DFT results

- β-silicon nitride in No. 176, Fe interstitial, charge +2, spin 2, about Ci symmetry, nucleus: Fe with 6 N at 2.38 Å, part of the defect and with the most spin: PBEsol on HSE06 geometries (remark: transition-metal guests' couplings missed their lab check; the orbital term is left out, and may be large) ⁵⁷Fe isotropic HFC constant -10.8 MHz, iron-57 axial hyperfine constant (A∥ − A_iso)/2 5.18 MHz
- monoclinic HfO2 in P21/c, interstitial Fe, charge +1, spin 3/2, about Ci symmetry, nucleus: Fe with 4 O at 2.01 to 2.04 Å and 2 Hf at 2.48 Å, part of the defect and with the most spin: hybrid DFT (HSE06) (remark: transition-metal guests' couplings missed their lab check; the orbital term is left out, and may be large) ⁵⁷Fe isotropic HFC constant -20.8 MHz, iron-57 axial hyperfine constant (A∥ − A_iso)/2 -8.51 MHz
- wurtzite GaN in P63mc, Fe on Ga's site, charge 0, spin 5/2, about C3v symmetry, nucleus: Fe with 4 N at 1.96 to 1.97 Å, part of the defect and with the most spin: PBEsol on HSE06 geometries (remark: transition-metal guests' couplings missed their lab check; the orbital term is left out, and may be large) ⁵⁷Fe isotropic HFC constant -11.4 MHz, iron-57 axial hyperfine constant (A∥ − A_iso)/2 0.06 MHz
- zinc-blende SiGe in F-43m, interstitial Fe, an ordered alloy, charge 0, spin 1, about Td symmetry, nucleus: Fe with 4 Si at 2.41 to 2.42 Å and 6 Ge at 2.80 to 2.81 Å, part of the defect and with the most spin: hybrid DFT (HSE06) (remark: transition-metal guests' couplings missed their lab check; the orbital term is left out, and may be large) ⁵⁷Fe isotropic HFC constant -21.3 MHz, iron-57 axial hyperfine constant (A∥ − A_iso)/2 0.00 MHz